Simulation summary

We ran r2SCAN on an O atom (bonded to 2 In and 1 Zn; 2.64 Å from the defect) at interstitial H (charge +1; as a hydroxyl; nearest metals Ga at 2.5 Å, Zn at 2.7 Å, Zn at 2.7 Å, In at 2.8 Å and Zn at 2.8 Å) in amorphous InGaZnO4 quenched at 3 K/ps (remark: not checked against measurements; a learned potential made the glass; without the cell's charged background, about 0.2 eV higher per unit of positive charge; with the core hole its sign may differ) and found that its initial-state O 1s binding-energy shift (relative to its element's mean in the defect-free film) is -0.20 eV and its initial-state O 1s binding-energy shift (relative to the same atom without the defect) is 0.04 eV.
We ran r2SCAN on an O atom (bonded to 4 In; 2.80 Å from the defect) at an O vacancy holding one H (charge -1; as H on metal; the missing O was bonded to 4 In; nearest metals In at 2.2 Å, In at 2.2 Å, In at 2.2 Å, In at 2.3 Å and In at 3.6 Å) in amorphous oxide with a metal composition of In:Ga:Zn = 10:1:1 (remark: not checked against measurements; a learned potential made the glass; it may ionize in a larger cell; metals trap two of the electrons, and in HSE06 such forms are almost never as stable as charge +1; without the cell's charged background, about 0.2 eV higher per unit of positive charge; with the core hole its sign may differ) and found that its initial-state O 1s binding-energy shift (relative to its element's mean in the defect-free film) is -0.40 eV and its initial-state O 1s binding-energy shift (relative to the same atom without the defect) is -0.07 eV.
When an O atom (bonded to 2 In and 2 Zn; 3.01 Å from the defect) at an O vacancy holding one H (charge -1; as H on metal; the missing O was bonded to 2 In and 2 Zn; nearest metals Zn at 1.9 Å, In at 1.9 Å, Zn at 2.3 Å, In at 2.6 Å and Zn at 3.7 Å) in amorphous In-Ga-Zn oxide (In:Ga:Zn = 2:1:3) is calculated with r2SCAN (remark: not checked against measurements; a learned potential made the glass; it may ionize in a larger cell; metals trap two of the electrons, and in HSE06 such forms are almost never as stable as charge +1; without the cell's charged background, about 0.2 eV higher per unit of positive charge; with the core hole its sign may differ), the initial-state O 1s binding-energy shift (relative to its element's mean in the defect-free film) is -0.22 eV and the initial-state O 1s binding-energy shift (relative to the same atom without the defect) is -0.11 eV.
We ran r2SCAN on an O atom (bonded to 2 In and 2 Zn; 2.95 Å from the defect) at interstitial H (charge +1; as a hydroxyl; nearest metals Ga at 2.3 Å, Ga at 2.5 Å, Ga at 2.5 Å, In at 2.6 Å and Zn at 3.0 Å) in amorphous oxide with a metal composition of In:Ga:Zn = 2:2:1 (remark: not checked against measurements; a learned potential made the glass; without the cell's charged background, about 0.2 eV higher per unit of positive charge; with the core hole its sign may differ) and found that its initial-state O 1s binding-energy shift (relative to its element's mean in the defect-free film) is 0.21 eV and its initial-state O 1s binding-energy shift (relative to the same atom without the defect) is 0.26 eV.